DFT results

1. cubic Sr$_{2}$GaNbO$_{6}$ (space group #225): r2SCAN stiffness coefficient c$_{11}$ 302 GPa, stiffness coefficient c$_{12}$ 119 GPa, stiffness coefficient c$_{44}$ 109 GPa
2. tetragonal Ca$_{5}$Au$_{2}$Ge (space group #140): r2SCAN stiffness coefficient c$_{11}$ 72.2 GPa, stiffness coefficient c$_{12}$ 28.0 GPa, stiffness coefficient c$_{13}$ 32.8 GPa, stiffness coefficient c$_{33}$ 45.8 GPa, stiffness coefficient c$_{44}$ 23.2 GPa, stiffness coefficient c$_{66}$ 26.3 GPa
3. monoclinic CaPdScO$_{4}$ (space group #15): r2SCAN stiffness coefficient c$_{44}$ 48.8 GPa, stiffness coefficient c$_{55}$ 83.4 GPa, stiffness coefficient c$_{66}$ 59.9 GPa, stiffness coefficient c$_{15}$ 15.1 GPa, stiffness coefficient c$_{25}$ -17.0 GPa, stiffness coefficient c$_{35}$ -0.5 GPa
4. orthorhombic Sc$_{4}$AsP$_{2}$ (space group #63): r2SCAN stiffness coefficient c$_{11}$ 175 GPa, stiffness coefficient c$_{12}$ 59.2 GPa, stiffness coefficient c$_{13}$ 47.2 GPa, stiffness coefficient c$_{22}$ 144 GPa, stiffness coefficient c$_{23}$ 67.8 GPa, stiffness coefficient c$_{33}$ 154 GPa
5. tetragonal MoNi$_{6}$Pd (space group #123): r2SCAN stiffness coefficient c$_{11}$ 305 GPa, stiffness coefficient c$_{12}$ 184 GPa, stiffness coefficient c$_{13}$ 180 GPa, stiffness coefficient c$_{33}$ 304 GPa, stiffness coefficient c$_{44}$ 123 GPa, stiffness coefficient c$_{66}$ 134 GPa
6. monoclinic AgNiPd$_{2}$O$_{6}$ (space group #12): r²SCAN+U stiffness coefficient c$_{44}$ 4.4 GPa, stiffness coefficient c$_{55}$ 3.3 GPa, stiffness coefficient c$_{66}$ 70.0 GPa, stiffness coefficient c$_{15}$ -2.0 GPa, stiffness coefficient c$_{25}$ -2.4 GPa, stiffness coefficient c$_{35}$ -4.6 GPa
7. IrAuZn2 (space group Cmmm): r2SCAN stiffness coefficient c$_{44}$ 94.7 GPa, stiffness coefficient c$_{55}$ 70.9 GPa, stiffness coefficient c$_{66}$ 87.8 GPa
8. orthorhombic HfMoMn (space group #74): r2SCAN stiffness coefficient c$_{11}$ 327 GPa, stiffness coefficient c$_{12}$ 101 GPa, stiffness coefficient c$_{13}$ 124 GPa, stiffness coefficient c$_{22}$ 279 GPa, stiffness coefficient c$_{23}$ 93.4 GPa, stiffness coefficient c$_{33}$ 246 GPa
9. triclinic La$_{2}$Mo$_{2}$O$_{9}$ (space group #1): r2SCAN stiffness coefficient c$_{24}$ -5.9 GPa, stiffness coefficient c$_{25}$ -20.9 GPa, stiffness coefficient c$_{26}$ 9.2 GPa, stiffness coefficient c$_{34}$ 4.7 GPa, stiffness coefficient c$_{35}$ -5.6 GPa, stiffness coefficient c$_{36}$ 4.0 GPa
10. cubic Mg$_{11}$Ir$_{2}$ (space group #217): r2SCAN stiffness coefficient c$_{11}$ 118 GPa, stiffness coefficient c$_{12}$ 34.7 GPa, stiffness coefficient c$_{44}$ 32.1 GPa
11. tetragonal V$_{8}$Pt (space group #139): r2SCAN stiffness coefficient c$_{11}$ 336 GPa, stiffness coefficient c$_{12}$ 153 GPa, stiffness coefficient c$_{13}$ 164 GPa, stiffness coefficient c$_{33}$ 283 GPa, stiffness coefficient c$_{44}$ 55.4 GPa, stiffness coefficient c$_{66}$ 63.4 GPa
12. CaLaFeWO6 (space group P1): r²SCAN+U stiffness coefficient c$_{44}$ 66.5 GPa, stiffness coefficient c$_{55}$ 54.0 GPa, stiffness coefficient c$_{66}$ 58.3 GPa, stiffness coefficient c$_{14}$ -2.7 GPa, stiffness coefficient c$_{15}$ 13.0 GPa, stiffness coefficient c$_{16}$ 12.1 GPa
13. tetragonal Y$_{2}$Ru (space group #140): r2SCAN stiffness coefficient c$_{11}$ 138 GPa, stiffness coefficient c$_{12}$ 65.0 GPa, stiffness coefficient c$_{13}$ 39.9 GPa, stiffness coefficient c$_{33}$ 140 GPa, stiffness coefficient c$_{44}$ 9.2 GPa, stiffness coefficient c$_{66}$ 41.0 GPa
14. monoclinic Zr$_{6}$C$_{3}$ON$_{2}$ (space group #12): r2SCAN stiffness coefficient c$_{46}$ -3.4 GPa
15. cubic Sr$_{2}$AlZrO$_{6}$ (space group #225): r2SCAN stiffness coefficient c$_{11}$ 299 GPa, stiffness coefficient c$_{12}$ 98.0 GPa, stiffness coefficient c$_{44}$ 82.9 GPa
16. orthorhombic Sc$_{5}$HfIn$_{6}$ (space group #71): r2SCAN stiffness coefficient c$_{44}$ 65.0 GPa, stiffness coefficient c$_{55}$ 37.8 GPa, stiffness coefficient c$_{66}$ 64.7 GPa